Computed values

Mo6W [No. 12] | SG4 | density of electronic states g(E) within roughly 0.2 eV on either side of the Fermi level 0.615 states/eV per atom
K2NiF4-type distrontium ruthenate, under 5 GPa pressure | PBEsol | density of electronic states g(E) within roughly 0.2 eV on either side of the Fermi level 0.453 states/eV per atom
TiNi2Si3 [R3m], on the lattice of VNi2Si3 | PBEsol | density of electronic states g(E) within roughly 0.2 eV on either side of the Fermi level 0.319 states/eV per atom
AgCo2Nb [No. 225] | AM05+SOC | density of electronic states g(E) within roughly 0.2 eV on either side of the Fermi level 0.466 states/eV per atom